DFT results

monoclinic NaOH in P21/m, monoclinic by GW (G0W0 from PBE) -> calculated electronic band gap 5.9 eV